DFT results

Compound, Space group, Functional, Real part of the dielectric function at 633 nm, ε″(633 nm)
InF, Pnma, r2SCAN+rVV10, 8.2, 5.2